First-principles data

Calculations on Al4PAs3 (space group P-4m2) with GFN1-xTB (tight binding) yield a shear modulus (Hill average) of 30.09 GPa, a Young's modulus (Hill average) of 78.77 GPa, an elastic constant C11 of 116.7 GPa, an elastic constant C12 of 33.25 GPa, an elastic constant C13 of 55.86 GPa and an elastic constant C33 of 94.55 GPa. With PBE+D3(BJ), we obtain for Mo3SnS8 (space group P-6m2) a shear modulus (Hill average) of 32.46 GPa, a Young's modulus (Hill average) of 81.67 GPa, an elastic constant C11 of 198.1 GPa, an elastic constant C12 of 57.61 GPa, an elastic constant C13 of 11.45 GPa and an elastic constant C33 of 57.19 GPa.